Computed values

Within MS-PBEl, In6NSbP2As2 [Cm] (remark: doubtful: it includes the strain energy of another functional's geometry) is found to have a mixing enthalpy with respect to Cm In6NP3As2 and Cm In6NSb3As2 of 16.01 meV per atom.